monoclinic HfO2, O-site C, charge +3, spin 1/2, on the O site with 3 Hf at a mean 2.08 Å, about C1 symmetry, nucleus: O with 1 C at 1.38 Å and 2 Hf at 2.20 Å, 1.38 Å from the atom with the most spin | DD-PBE0 on HSE06 geometries | isotropic ¹⁷O hyperfine coupling a -11.3 MHz | axial ¹⁷O hyperfine coupling b (A∥ = a + 2b) -18.9 MHz | quadrupole coupling eQVzz/h of ¹⁷O -7.36 MHz | net spin on the atom (in its Voronoi cell) 0.108 electrons